First-principles data

With r2SCAN, we obtain for K2O12ThW3 (R-3m, rhombohedral) a first-neighbor distance r(W–O) of 1.89 angstrom, a first-neighbor distance r(Th–O) of 2.31 angstrom and a first-neighbor distance r(K–O) of 2.76 angstrom.
With r2SCAN+rVV10, we obtain for BiLa3O (Pm-3m, cubic) a plasma frequency of 5.16 eV, a Fermi-surface rms average of vF of 5.09 ×10⁵ m/s and a ρ0 × λ of 9.99 ×10⁻¹⁶ Ω m².
With r2SCAN+rVV10 shifted to the HSE06 gap, we obtain for Br2I2Li2Mg (Cmmm, orthorhombic) a refractive index along the a axis at 589 nm of 1.99, a refractive index along the b axis at 589 nm of 1.97 and an index of refraction along c at a wavelength of 589 nm of 1.99.
With r2SCAN, we obtain for Ca2PdIn6 (P-3m1) a mean atomic volume of 24.9 Å³ per atom.
Calculations on PdF2-type NiF2 (Pa-3) with r2SCAN+U yield a Bader volume averaged over Ni sites of 8.8 Å³ and a Bader volume averaged over F sites of 10.8 Å³.
With r2SCAN, we obtain for In3SeS3 (I-43m) a normalized first moment of the occupied S 3p projected density of states about EF of -4.13 eV.
Calculations on BeF5Rb3 (I4/mcm, tetragonal) with r2SCAN yield a Be-site Vzz of -0.016 ×10²¹ V/m², an asymmetry parameter of the electric field gradient at Be of 0.00, an absolute value of the nuclear quadrupole coupling constant of beryllium of 0.021 MHz and a Be NQR frequency ν_NQR (highest line) of 0.010 MHz.
Calculations on Ce2Na3PaSe6 (C2/m, monoclinic) with r2SCAN+rVV10 yield a mean atomic volume of 27.0 Å³ per atom.